With mBEEF, we obtain for the Ta3NbV(100) surface [C2/m] (19.8 Å thick film) an electron work function of 3.7 eV.